## reaction [Ga(H2PO4)(H2O)5]²⁺ + H2PO4⁻ ⇌ [Ga(H2PO4)2(H2O)4]⁺ + H2O in aqueous solution, ligand, in any protonation state: phosphate
ωB97M-V/SMD//B3LYP-D4 with no outer waters results
remark: this method missed its lab check; the method's mean absolute error on like measurements is 8.1 log units
log K for binding at 25 °C: 10.6
standard Gibbs energy of reaction (ΔrG°) at 25 °C: -60.8 kJ/mol

## the reaction Al(CH3)2I* → Al(CH3)2* + I* on Al-terminated Al3Ta(110)
r²SCAN+rVV10//rev-vdW-DF2 results
remark: the same calculation in rev-vdW-DF2 missed its lab check; the top lies below the separated reactants or products
forward activation barrier from the adsorbed reactant: 0.28 eV
TS energy vs. gas-phase reactant: -1.50 eV

## monoclinic HfO2 [P2_1/c, monoclinic], C–Si complex (C_{O}–Si_{Hf}), charge +1, spin 1/2, on the O site with 4 Hf at a mean 2.20 Å, about C1 symmetry, nucleus: Hf with 7 O at 2.02 to 2.30 Å, 3.19 Å from the atom with the most spin
PBEsol on HSE06 geometries results
remark: this charge is never the stable one; the isotropic part lacks core polarization
Hf-177 isotropic HFCC: 17.9 MHz
axial part (A∥ − A_iso)/2 of the ¹⁷⁷Hf hyperfine tensor: 1.38 MHz

## gaseous FeI2(CO)2⁻, quartet, anion of: dicarbonyldiiodoiron
ωB97X-D3(BJ) results
ZPVE: 0.429 eV
lowest harmonic vibrational frequency: 32 cm⁻¹
highest harmonic frequency ω_max: 2136 cm⁻¹